DFT results

compound & symmetry & case & method & result \\
\hline
Ga2InSb3 & Cc, No. 9 & - & r²SCAN+rVV10 & Wulff area fraction of the main facet family 27 % \\
YMn2Ga5 & I4/mmm & - & DFT (r2SCAN) & maximum magnetic moment on an individual atom 3.47 Bohr magnetons; saturation magnetic polarisation Js 0.00 T; absolute spin polarisation at the Fermi level 0.00 %; min(E_non-FM) − EFM -14 meV per magnetic atom \\
WZ InP & - & Fe at an interstitial site & r²SCAN+rVV10 & binding energy of a single interstitial Fe atom -2.53 eV; ΔV on adding one Fe atom 7.1 Å^3; change in total cell magnetisation on addition of one iron atom 2.01 Bohr magnetons \\
MgCu4Sn-type Ni4MgGd & - & (110)-oriented surface & DFT (r2SCAN) & specific surface energy 1.9 J/m2 \\
U2CaO6 & Immm, No. 71 & - & DFT (r2SCAN) & formation energy per atom -3.6 eV atom⁻¹ \\
Ru2AlO6 & P321, No. 150 & - & DFT (r2SCAN) & elongation of the equilibrium morphology 1; Wulff shape flatness 1.04; mean specific surface energy of the Wulff polyhedron 1.514 J/m2; formation energy at a particle size of 5 nm -1.583 eV atom⁻¹; Wulff shape sphericity Ψ 0.94 \\
BiZr & P63/mmc, No. 194 & - & DFT (r2SCAN) & net magnetization 0.0 Bohr magnetons per atom \\
InMgLi & P3m1, No. 156 & (01-11)-oriented surface, slab: large & RPBE & chlorine adsorption energy calculated with the RPBE functional -1.97 eV; DFT-RPBE OH adsorption energy -1.54 eV; difference in adsorption energy (Cl minus OH) calculated with the RPBE functional -0.435 eV \\
Cd5Se4S & P3m1, No. 156 & - & hybrid DFT (HSE06) & calculated minimum direct energy gap 1.54 eV; calculated band gap including spin-orbit coupling 1.41 eV \\
BiLaCaSrO6 & Pc, No. 7 & - & r²SCAN+rVV10 & formation energy per atom -2.6 eV atom⁻¹ \\
InYTe2 & R-3m, No. 166 & - & DFT (r2SCAN) & calculated density 5.59 g cm⁻³; signed distance to the hull of all other phases (positive above) 21 meV atom⁻¹; energy of cohesion 3.93 eV atom⁻¹ \\
Bi4Sb3Te & P-3m1, No. 164 & - & r²SCAN+rVV10 & mean atomic volume 34 Å3/atom \\